DFT results

Formula; Symmetry; Case; Theory; Remark; Result
NaCaLaH6; P3; -; PET-MAD-S 1.6 (machine-learned potential); -; "G_VRH 32.22 GPa; E_Hill 75.25 GPa; elastic stiffness coefficient c11 67.10 GPa; elastic stiffness coefficient c12 18.12 GPa; elastic stiffness coefficient c13 15.52 GPa; elastic stiffness coefficient c33 115.4 GPa"
CuBO2; I-42d; -; DFT-PBEsol; -; mean atomic volume 8 Å3/atom
Cu2Mg2Ba; I4/mmm; -; DFT-r2SCAN; -; E_form 0.0 eV/atom
PbSe2; I4/mcm; uniaxially strained by +1.5% along [100]; sX-LDA; -; mean atomic volume 26 Å3/atom
HgAcO6I; P312; -; DFT-r2SCAN; without LO-TO splitting; ω_max(Γ) 708 cm^-1
Y6ZnGeN8; P-42m; -; PET-OMAD-S (machine-learned potential); -; "G_VRH 23.12 GPa; E_Hill 65.09 GPa; elastic stiffness coefficient c11 145.4 GPa; elastic stiffness coefficient c12 104.2 GPa; elastic stiffness coefficient c13 104.4 GPa; elastic stiffness coefficient c33 138.8 GPa"
Rb2PbCl6; P-3m1; -; HISS+SOC; doubtful; hole effective mass mh* harmonically averaged over directions 1.522 m_0
Ga2InSb3; I-4m2; at p = 2 GPa; SCAN+rVV10; doubtful: the gap is so narrow that the bands may be crossed or inverted; computed band-gap energy 0.0 eV
NbTaZr2O8F2; P2; (001) in-plane biaxial strain of +1.5%; DFT-r2SCAN; -; frequency of the lowest Γ-point optical mode (negative values denote imaginary frequencies) 100.6 cm^-1
RuB2; Pmmn; (100) in-plane biaxial strain of +1%; DFT-HSE06; without LO-TO splitting; ω_max(Γ) 847 cm^-1
GaAlSb2O8; P2; -; DFT-PBEsol; doubtful; hole effective mass mh* harmonically averaged over directions 4.012 m_0
Ge7C; Amm2; (001) in-plane biaxial strain of -1.6%; DFT-HSE06; -; "density of states within about 0.2 eV of the Fermi energy 0.043 states/eV per atom; energy difference ΔE with respect to the unstrained lattice 5.154 meV per atom; mean biaxial stress (tension positive) -2.689 GPa"